Computed values

## LiFeHfTiO6 [R3]
PBEsol results
mean atomic volume: 10.6 Å3/atom

## TaMo3Se8 [Pm], sheet, 2 layers
rVV10 results
WF: 5.46 eV

## FrPbSb [C2/m], (110) surface, film 8.6 angstroms in thickness
r2SCAN+SOC results
ionization potential: 3.61 eV

## KAuBr6 [P-1], neutral Br-site vacancy (3-fold site), periodic cell with 32 atoms
LDA results
total spin moment per cell: 1 μB
maximum site-projected spin moment: 0.285 μB

## KMgAgSe2 [C2/m], Ga at the Mg position, substitution level 1/6
GAM results
calculated max. energy gap near EF: 1.401 eV
calculated gap between the highest occupied and lowest unoccupied levels: 0.000 eV

## Ag2TeS2Se [Cc], Po substituting for Te, 1 in 8
r2SCAN results
substitution energy: -0.01 eV

## Ga2Al3N5 [Imm2], Si at the Ga position, substitution level 1/10
r2SCAN results
substitution energy: 0.62 eV

## Pd5CdP [P4/mmm], neutral Cd-site vacancy, periodic cell with 28 atoms
r2SCAN results
average outward breathing displacement of the defect's nearest neighbours: -0.036 Å
greatest distance moved by any host atom: 0.094 Å

## CrIr3 [Pmmn], (100) surface, film 8.5 angstroms in thickness
vdW-DF-C09 results
remark: doubtful: it includes the strain energy of another functional's geometry
surface energy: 3.41 J m-2

## In5Al3P8 [Cm], neutral In-site vacancy (site 3 of 5), periodic cell with 32 atoms
r2SCAN+rVV10 results
remark: doubtful: the moment doesn't fit the electron count, so bands are partly filled on this k-mesh
calculated max. energy gap near EF: 1.244 eV
calculated gap between the highest occupied and lowest unoccupied levels: 0.000 eV

## MnIr4 [I4/m], (110) surface, film 12.7 angstroms in thickness
LDA results
remark: not the ground state
WF: 5.47 eV

## In5Cl3I2 [C2/m], (010) surface, film 4.8 angstroms in thickness
PET-OMat-S (machine-learned potential) results
surface energy: 0.05 J m-2

## IrCu [P4/nmm]
HSE06 results
remark: doubtful: it includes the strain energy of another functional's geometry
formation energy from the elements: 0.06 eV per atom

## ZrPtIn5 [P4/mmm], Al at the In position (11-fold site), substitution level 1/20
r2SCAN+SOC results
substitution energy: -0.25 eV

## ScHf2NiCu2Al3 [Amm2], neutral Cu-site vacancy, periodic cell with 36 atoms
r2SCAN results
average outward breathing displacement of the defect's nearest neighbours: 0.011 Å
greatest distance moved by any host atom: 0.047 Å

## LaRhNiSnAs [P4/nmm], (100) surface, film 8.6 angstroms in thickness
r2SCAN results
average distance from each atom to its closest neighbor: 2.541 Å
slab thickness between the outermost nuclei: 7.148 Å
minimum nearest-neighbour distance: 2.310 Å

## Ca5VO6 [C2/m], N at the O position (site 1 of 2), substitution level 1/24
PBEsol results
remark: not the ground state
total spin moment per cell: 11 μB
maximum site-projected spin moment: 2.231 μB

## trigonal lutetium(III) hydride, Hf at the Lu position, substitution level 1/6
vdW-DF-C09 results
remark: doubtful: it includes the strain energy of another functional's geometry
substitution energy: 0.93 eV

## LaNi2GeSb [P4/nmm], (110) surface, film 4.3 angstroms in thickness
r2SCAN results
WF: 4.07 eV

## Pt2PdNi6 [P42/mnm], (100) surface, 15.3 Å film
r2SCAN results
net magnetic moment μ: 0.68 μ_B/atom

## Fe2HfF8 [I-42m], (110) surface, film 3.5 angstroms in thickness
PBEsol+U results
remark: doubtful: the run may have ended in a false, metastable or unconverged electronic or spin state
conduction band minimum below the vacuum level: 5.08 eV

## Ti5VAg8 [Cmmm]
PBEsol results
remark: not the ground state
DOS within ~0.4 eV of EF: 0.720 states/eV per atom
spin polarization P close to the Fermi level: 15.07 %
maximum site-projected spin moment: 1.951 μB

## Y2Sc2GeBiTe2 [P2/m]
LDA results
remark: doubtful: it includes the strain energy of another functional's geometry
formation energy referenced to the P2/m phases of Sc4GeBiTe2 and Y4GeBiTe2: 43.46 meV per atom

## Pt2SnSb3 [Pm]
PBEsol results
DOS within ~0.4 eV of EF: 0.281 states/eV per atom